crystal; theory; R(Cd-C_LG) in the reactant, LG = leaving group [Å]; cumulative Wiberg-Mayer bond order of the leaving ligand to the remaining fragment; relaxed stretching force constant of the bond being broken [N/m]; Σq_Bader over the atoms of the leaving ligand, reactant state [e]; De (frozen fragment geometries) [kJ mol⁻¹]
gas-phase reaction CdMe → Cd + Me; PBE0-D3(BJ); 2.229; 0.64; 97; -0.28; 78